Simulation summary

Crystal	Case	Theory	Remark	Result
4-monolayer-thick WS2 film stacked AbA/BcB/CbC/AcA from bottom to top	bottom-up stacking notation, uppercase anions	rev-vdW-DF2	not checked against measurements	site-averaged electrostatic potential difference φ_2 − φ_1 (layers indexed bottom to top) -52.3 mV; site-averaged electrostatic potential difference φ_3 − φ_2 (layers indexed bottom to top) 0.0 mV; site-averaged electrostatic potential difference φ_4 − φ_3 (layers indexed bottom to top) 52.3 mV
5-layer stack of WSe2 in AbA CaC BcB CbC BaB stacking	bottom-up stacking notation, uppercase anions	r²SCAN+rVV10	not checked against measurements	site-averaged electrostatic potential difference φ_2 − φ_1 (layers indexed bottom to top) 54.6 mV; number of electrons transferred per unit area from layer 1 to layer 2 above it -1.49 ×10¹² cm⁻²; site-averaged electrostatic potential difference φ_3 − φ_2 (layers indexed bottom to top) 48.4 mV; number of electrons transferred per unit area from layer 2 to layer 3 above it -1.45 ×10¹² cm⁻²; site-averaged electrostatic potential difference φ_4 − φ_3 (layers indexed bottom to top) -0.2 mV; number of electrons transferred per unit area from layer 3 to layer 4 above it 0.01 ×10¹² cm⁻²
3-layer MoS2 nanosheet with AbA–BcB–CbC interlayer registry	bottom-up stacking notation, uppercase anions	LDA	not checked against measurements	site-averaged electrostatic potential difference φ_2 − φ_1 (layers indexed bottom to top) -68.8 mV; site-averaged electrostatic potential difference φ_3 − φ_2 (layers indexed bottom to top) -15.5 mV
a 5-layer stack of BN in Ab Bc Ca Bc Ca stacking	sites lettered from the bottom, anions in capitals	rev-vdW-DF2 with spin-orbit coupling	not checked against measurements	site-averaged electrostatic potential difference φ_2 − φ_1 (layers indexed bottom to top) 163.1 mV; site-averaged electrostatic potential difference φ_3 − φ_2 (layers indexed bottom to top) 137.2 mV; site-averaged electrostatic potential difference φ_4 − φ_3 (layers indexed bottom to top) -131.9 mV; site-averaged electrostatic potential difference φ_5 − φ_4 (layers indexed bottom to top) 102.9 mV